Computed values

* P63mc 4H-SiC with 2.08% In occupancy of the Si sublattice (1.0×10²¹ cm⁻³), periodic supercell, dopant charge state q = 0, h site next to 4 C, undoped r2SCAN cell parameters, site point group 3m, SOC not included: TASK on r2SCAN geometries (remark: the same calculation in HSE06 missed its lab check; another form is close in energy, and other methods may prefer it) calculated change in the band gap on doping (between the host-like band edges) -0.041 eV
* aluminum-doped Si3Ge (P-4m2) containing 3.8×10²⁰ cm⁻³ of substitutional Al_Ge (3.12% of that sublattice), ordered alloy, periodically repeated neutral dopants, lattice constants fixed at the undoped r2SCAN values, no SOC: TASK on r2SCAN geometries (remark: the same calculation in HSE06 missed its lab check) calculated change in the band gap on doping (between the host-like band edges) -0.034 eV
* InP (space group F-43m) doped with Te to 1.2×10²¹ cm⁻³ (6.25% substitution of P), non-SOC calculation, ordered array of charge-neutral dopants, undoped r2SCAN+rVV10 cell parameters: r2SCAN (remark: the same calculation in HSE06 missed its lab check) calculated change in the band gap on doping (between the host-like band edges) 0.027 eV
* SiGe:In (F-43m, N_In = 7.3×10²⁰ cm⁻³, 3.12% of Si sites), ordered alloy, periodically repeated neutral dopants, lattice constants fixed at the undoped r2SCAN values, no SOC: LAK on r2SCAN geometries (remark: the same calculation in HSE06 missed its lab check) calculated change in the band gap on doping (between the host-like band edges) -0.140 eV
* 1.85 at.% Ga-substituted Ge (Fd-3m, impurity density 8.1×10²⁰ cm⁻³), periodically repeated neutral dopants, lattice constants fixed at the undoped r2SCAN values, no SOC, L-point conduction band edge: TASK on r2SCAN geometries (remark: the same calculation in HSE06 missed its lab check; the band edge that is followed isn't the host's outermost in this method) calculated change in the band gap on doping (between the host-like band edges) -0.043 eV
* SiGe:Al (F-43m, N_Al = 2.2×10²⁰ cm⁻³, 0.926% of Si sites), ordered alloy, periodically repeated neutral dopants, lattice constants fixed at the undoped r2SCAN values, no SOC: LAK on r2SCAN geometries (remark: the same calculation in HSE06 missed its lab check) calculated change in the band gap on doping (between the host-like band edges) -0.026 eV
* Nb-substituted beta-Ga2O3 (C2/m, Ga-site fraction 2.5%, dopant concentration 9.5×10²⁰ cm⁻³), neutral dopants periodically arranged on Cs sites with 6-fold oxygen coordination, undoped lattice constants from r2SCAN, SOC omitted: LAK on r2SCAN geometries (remark: the same calculation in HSE06 missed its lab check; dopant states pin the Fermi level, so the carrier count is an estimate) calculated change in the band gap on doping (between the host-like band edges) 0.103 eV
* Si3Ge (P-4m2) with 12.5% of the Ge atoms replaced by P (1.5×10²¹ cm⁻³), ordered alloy, periodically repeated neutral dopants, lattice constants fixed at the undoped r2SCAN values, no SOC: LAK on r2SCAN geometries (remark: the same calculation in HSE06 missed its lab check) calculated change in the band gap on doping (between the host-like band edges) -0.024 eV
* GaAs (F-43m) with Se on 3.7% of the As sites (8.1×10²⁰ cm⁻³), periodic array of neutral dopants, at the undoped r2SCAN lattice, no spin-orbit coupling: HSE06 on r2SCAN geometries (remark: this method missed its lab check) calculated change in the band gap on doping (between the host-like band edges) -0.116 eV
* GaN (P63mc) with S on 2.78% of the N sites (1.2×10²¹ cm⁻³), periodic array of neutral dopants, at the undoped r2SCAN lattice, no spin-orbit coupling: HSE06 on r2SCAN geometries (remark: this method missed its lab check) calculated change in the band gap on doping (between the host-like band edges) -0.083 eV
* GaAs:Be (F-43m, N_Be = 6.9×10²⁰ cm⁻³, 3.12% of Ga sites), neutral dopants in a periodic supercell, undoped r2SCAN lattice parameters, without SOC: LAK on r2SCAN geometries (remark: the same calculation in HSE06 missed its lab check) calculated change in the band gap on doping (between the host-like band edges) 0.014 eV
* SiGe:P (F-43m, N_P = 2.2×10²⁰ cm⁻³, 0.926% of Ge sites), ordered alloy, periodically repeated neutral dopants, lattice constants fixed at the undoped r2SCAN values, no SOC: LAK on r2SCAN geometries (remark: the same calculation in HSE06 missed its lab check) calculated change in the band gap on doping (between the host-like band edges) -0.013 eV
* R3m InGaZnO4 with Zr substituted for 4% of the Ga atoms (4.9×10²⁰ cm⁻³), crystal with separate Ga and Zn layers, neutral dopants in a periodic supercell, undoped r2SCAN lattice parameters, without SOC: r2SCAN (remark: the same calculation in HSE06 missed its lab check) calculated change in the band gap on doping (between the host-like band edges) 0.036 eV
* P6₃mc phase of ZnO with 1.39% of its zinc atoms replaced by germanium (5.9×10²⁰ cm⁻³), neutral dopants in a periodic supercell, undoped r2SCAN lattice parameters, without SOC: LAK on r2SCAN geometries (remark: the same calculation in HSE06 missed its lab check) calculated change in the band gap on doping (between the host-like band edges) -0.091 eV
* hexagonal ZnO (P63mc) with B substituting for 6.25% of the Zn atoms (2.6×10²¹ cm⁻³), neutral dopants in a periodic supercell, undoped r2SCAN lattice parameters, without SOC: TASK on r2SCAN geometries (remark: the same calculation in HSE06 missed its lab check) calculated change in the band gap on doping (between the host-like band edges) -0.313 eV
* phosphorus-doped 2H-WS2 (P63/mmc) at a doping concentration of 2.3×10²¹ cm⁻³ (6.25% of S sites), bulk layered material, ordered neutral dopants, lattice constants fixed at pristine r2SCAN+rVV10 values, SOC neglected: TASK on r2SCAN+rVV10 geometries (remark: the same calculation in HSE06 missed its lab check) calculated change in the band gap on doping (between the host-like band edges) -0.255 eV